Calculated properties

Compound	System	Method	Remark	Initial-state In 1s binding-energy shift (relative to its element's mean in the defect-free film) [eV]	Initial-state In 1s binding-energy shift (relative to the same atom without the defect) [eV]
amorphous phase of In-Ga-Zn-O with 10:1:1 cation stoichiometry	In atom (bonded to 5 O; to 6 O without the defect; 3.04 Å from the defect) at interstitial H (charge -1; as a hydroxyl; nearest metals Ga at 2.7 Å, Zn at 2.7 Å, In at 2.8 Å, In at 3.0 Å and In at 3.2 Å)	r2SCAN	not checked against measurements; a learned potential made the glass; it may ionize in a larger cell; metals trap two of the electrons, and in HSE06 such forms are almost never as stable as charge +1; includes a lasting rearrangement of the glass; without the cell's charged background, about 0.2 eV higher per unit of positive charge; with the core hole its sign may differ	-0.45	-0.03